Calculated properties

## monoclinic ordered Ta$_2$Mo$_{0.5}$W$_{0.5}$CN$_2$ [No. 8]
DFT-LDA results
remark: doubtful: it includes the strain energy of another functional's geometry
Ta$_2$WCN$_2$–Ta$_2$MoCN$_2$ mixing energy (Pm endmembers as reference): -1.215 meV per atom